1. monoclinic As2Se3 (diarsenic triselenide) [C2/m, monoclinic], +3% uniaxial deformation along [100]: rVV10 strain energy Es 2.324 meV atom⁻¹, applied uniaxial stress (σ > 0 for tension) 0.906 GPa
2. TaMo3Se7Te [P3m1], at 4.5 GPa: r2SCAN+D3(BJ) lowest optical-branch frequency at the BZ center (negative for an imaginary mode) 23.20 1/cm
3. orthorhombic ordered YP0.25Sb0.75 [Cmmm, orthorhombic], with the lattice vectors of Sc4PSb3: LDA DOS within ~0.2 eV of EF 0.156 states/eV per atom
4. In2S [Cmcm], -1.5% biaxial strain in the (001) plane: HSE (remark: doubtful) strain energy Es 4.262 meV atom⁻¹